{"compound": "amorphous In-Ga-Zn oxide (In:Ga:Zn = 2:1:3)", "system": "O atom (of those within 4 Å) whose 1s level changes most at an O vacancy (charge +2)", "method": "r2SCAN with a full core hole", "remark": "such values missed their lab check; a learned potential made the glass; some sites include a lasting rearrangement of the glass", "1σ scatter of the O K-edge XAS center-of-gravity shift over 30 sites [eV]": 0.29, "change in centroid energy of an atom's O K-edge absorption on introducing the defect, averaged over the 3 sites with a first coordination shell of 3 In and 1 Zn [eV]": -0.25, "mean change in the first moment of the O K-edge absorption spectrum of each atom on introducing the defect, over the 5 O atoms bonded to 1 In, 1 Ga and 2 Zn [eV]": -0.07, "change in centroid energy of an atom's O K-edge absorption on introducing the defect, averaged over the 7 sites with a first coordination shell of 1 In and 3 Zn [eV]": 0.06}